formula & symmetry & case & theory & remark & result \\
\hline
SbVO4 & P21/c & (001) surface, 10.3 Å film & HISS & not the ground state & largest spin moment on one atom 1.552 μB \\
Hf$_3$B$_2$ & P4/mbm, tetragonal & - & HSE & - & volume 15 Å³ per atom \\
Pt$_3$RhAl$_4$ & Im$\bar{3}$m, cubic & - & SOGGA & doubtful: the cell and its end members may not have kept one structure & energy of mixing from RhAl and PtAl in the Pm-3m structure 15.60 meV/atom \\
TaTe$_2$ & R3m, rhombohedral & ultrathin sheet, 1-layer & LDA & doubtful: it includes the strain energy of another functional's geometry & energy of formation -0.3 eV per atom \\
Sr$_2$Mn$_2$SnO$_8$ (110) & C2/m, monoclinic & thickness t = 10.4 Å & r²SCAN+rVV10 & - & net moment 0.5 μB per atom \\
Ca$_3$Y$_3$AsP$_2$S$_3$ & Cm, monoclinic & - & HSE & - & computed band gap 1.2 eV \\
Ba3La2Y2O9 & R3 & - & HSE & - & volume 18 Å³ per atom \\
BaLa$_2$S$_4$ & Cmcm, orthorhombic & neutral interstitial F (F$_\text{i}$), 28-atom supercell & HSE & - & computed widest gap near the Fermi level 2.205 eV; computed gap between filled and empty levels 0.000 eV; net spin moment of the cell 1 μB; largest spin moment on one atom 0.184 μB \\
CrPd$_4$ (001) & I4/m, tetragonal & thickness t = 5.8 Å & MS1 & not the ground state & computed band gap 0.0 eV \\
A15 Nb$_3$Ir & - & Zr substitutional on Ir (Zr$_\text{Ir}$), 1 in every 8 substituted & HSE & - & density of states within about 0.4 eV of the Fermi level 0.549 states/eV per atom \\
BaCa$_2$As$_2$O$_8$ & R$\bar{3}$, rhombohedral & neutral vacancy on the As sublattice (V$_\text{As}$), 26-atom supercell & r²SCAN & - & net spin moment of the cell 1.001 μB \\
AuAlClBr$_3$ & - & I substitutional on Br (I$_\text{Br}$) (site 2 of 3) in a sheet, 1 in every 18 substituted & r²SCAN & - & computed widest gap near the Fermi level 3.659 eV; computed gap between filled and empty levels 3.659 eV \\